{"formula": "the reaction COH* → CO* + H* on Ru(10-11)", "xc": "RPBE//rev-vdW-DF2", "remark": "not checked against measurements", "ΔE_rxn (species adsorbed separately) [eV]": -0.60}
{"formula": "the reaction N2H4* + F* → NH2NH* + HF* on Mo(111)", "xc": "RPBE//rev-vdW-DF2", "remark": "not checked against measurements", "ΔE_rxn (species adsorbed separately) [eV]": 0.49}